Simulation summary

HSE06 on r2SCAN geometries gives one Co interstitial in FSG (SiOF) with 7% F (defect charge +1, ensemble average over cells) (remark: not checked against measurements; the glass is a bond-switching model) a migration barrier over 10 Å from the lowest-energy site of 0.57 eV.

PBEsol on r2SCAN geometries predicts that Cu interstitial in a-ZrSiO4 (defect charge +1, ensemble average over cells) (remark: not checked against measurements; a learned potential made the glass) has a migration barrier over 10 Å from the lowest-energy site of 1.32 eV.

PBEsol on r2SCAN geometries gives an extra Mg atom in amorphous Si2N2O (charge 0, mean over cells) (remark: not checked against measurements; a learned potential made the glass; a lower path may be missing; the guest binds to a flaw of the glass in some cells) a migration barrier over 10 Å from the lowest-energy site of 2.78 eV.

HSE06 on r2SCAN geometries gives an additional sodium atom in an amorphous Si-rich SiN:H matrix with 13 atomic percent hydrogen (defect charge 0, ensemble average over cells) (remark: not checked against measurements; the glass is a bond-switching model; charge or spin leaves the guest in some cells; a lower path may be missing) a migration barrier over 10 Å from the lowest-energy site of 2.36 eV.

DFT (r2SCAN) predicts that interstitial Cu in a-Si:H with 10 at.% H (defect charge +1, ensemble average over cells) (remark: not checked against measurements; a learned potential made the glass) has a migration barrier over 10 Å from the lowest-energy site of 1.14 eV.

PBEsol on r2SCAN geometries gives an interstitial Ca atom in organosilicate glass (SiCOH) with CH3:Si = 1:1 (defect charge +2, ensemble average over cells) (remark: not checked against measurements; the glass is a bond-switching model; a saddle is unconfirmed) a migration barrier over 10 Å from the lowest-energy site of 1.75 eV.

PBEsol on r2SCAN geometries gives an extra In atom in amorphous Al3O3N (charge +1, mean over cells) (remark: not checked against measurements; a learned potential made the glass) a migration barrier over 10 Å from the lowest-energy site of 3.62 eV.

HSE06 on r2SCAN geometries predicts that one Al atom incorporated in the a-SiC:H network with 42% H (defect charge +1, ensemble average over cells) (remark: not checked against measurements; the glass is a bond-switching model; a lower path may be missing) has a migration barrier over 10 Å from the lowest-energy site of 3.10 eV.